With ωB97M-V//ωB97X-D3(BJ), we obtain for the dissociation of B(GeH₃)Cl₂ into B(GeH₃)Cl and Cl in the gas phase (remark: not checked against measurements) a dissociation energy at 0 K of 5.16 eV.

With B2GP-PLYP-D3(BJ)//ωB97X-D3(BJ), we obtain for the gas-phase dissociation W(CO)4(CNMe) → W(CO)3(CNMe) + CO (CNMe: methyl isocyanide) (remark: not checked against measurements) a dissociation energy at 0 K of 2.00 eV.

With CCSD(T)//ωB97X-D3(BJ), we obtain for SiF₂(NH₂)(g) dissociating to SiF₂(g) and NH₂(g) (remark: not checked against measurements) a dissociation energy at 0 K of 2.52 eV.

With PBE0-D3(BJ)//ωB97X-D3(BJ), we obtain for the gas-phase dissociation Si(nBu)F3 → SiF3 + nBu (remark: not checked against measurements) a dissociation energy at 0 K of 4.05 eV.

With r2SCAN-D4//ωB97X-D3(BJ), we obtain for the gas-phase dissociation Si(iPr)4 → Si(iPr)3 + iPr (remark: not checked against measurements) a dissociation energy at 0 K of 3.07 eV.

With CCSD(T)//ωB97X-D3(BJ), we obtain for the gas-phase dissociation CFI3 → CFI2 + I (remark: not checked against measurements) a dissociation energy at 0 K of 1.79 eV.

With PBE0-D3(BJ)//ωB97X-D3(BJ), we obtain for the dissociation of NiHCl into NiCl and H in the gas phase (remark: not checked against measurements) a dissociation energy at 0 K of 2.41 eV.

Calculations on the gas-phase dissociation Cu(acac)(CO) → Cu(acac) + CO (acac: acetylacetonato) with PBE0-D3(BJ)//ωB97X-D3(BJ) (remark: not checked against measurements) yield a dissociation energy at 0 K of 1.64 eV.

With r2SCAN-D4//ωB97X-D3(BJ), we obtain for the gas-phase dissociation GeMe3(NMe2) → GeMe2(NMe2) + CH3 (remark: not checked against measurements) a dissociation energy at 0 K of 2.96 eV.

With ωB97M-V//ωB97X-D3(BJ), we obtain for the gas-phase dissociation CHCl → CH + Cl (remark: not checked against measurements; a ground state's spin is unsure) a dissociation energy at 0 K of 4.10 eV.

Calculations on the gas-phase dissociation SnHEt2 → SnEt2 + H with PBE0-D3(BJ)//ωB97X-D3(BJ) (remark: not checked against measurements) yield a dissociation energy at 0 K of 1.98 eV.

With B2GP-PLYP-D3(BJ)//ωB97X-D3(BJ), we obtain for the gas-phase dissociation SiMe2Br → SiMeBr + CH3 (remark: not checked against measurements) a dissociation energy at 0 K of 2.40 eV.